DFT results

hafnium monocarbide (HfC) (space group Fm-3m, #225), Cr impurity, rich limits from the elemental reference phases or the onset of spontaneous vacancy formation, neglecting secondary compound phases / PBEsol on r²SCAN geometries (remark: the same calculation in r2SCAN missed its lab check; this route is in doubt) / Q (V_Hf mechanism, equilibrium, Hf-rich, from the most stable site) 11.98 eV / activation energy for Hf-vacancy-mediated diffusion at equilibrium under C-rich conditions, referenced to the most stable site 10.77 eV